## clean Si(001)-2×1, with one Sn atom just under the site, reaction PH3(g) → PH2* + H* (dissociative adsorption) at the two atoms of one dimer (bare Si and bare Si), 2.36 nm² cell
rev-vdW-DF2//r2SCAN+rVV10 results
remark: not checked against measurements
energy change on going from the separated reactants to the product: -2.09 eV

## clean Ru(0001) surface, reaction HfCl4 → HfCl3* + Cl* at a full inhibitor layer of C6H6 (bound by C6H6 → C6H6*; 2.5 per nm²), less one molecule per cell,, 1.57 nm² cell
rev-vdW-DF2//r2SCAN+rVV10 results
remark: not checked against measurements; the inhibitors move aside, over an unknown barrier
adsorbed-product state energy with respect to the isolated reactants: -1.94 eV

## Ge(100)-(2×1), with one H on each dimer atom, reaction GeH4 → GeH3* + H*, 1.28 nm² cell
HSE06-D3(BJ)//r2SCAN+rVV10 with a ωB97M-V cluster correction results
remark: not checked against measurements
adsorbed-product state energy with respect to the isolated reactants: -0.36 eV

## Ir(CH2CHCH2)(CH2CCH2)* dissociation into Ir(CH2CHCH2)* and CH2CCH2* on Ir(211)
rev-vdW-DF2 results
remark: this method puts whole depositions too far uphill
reaction energy with each species adsorbed separately: -0.18 eV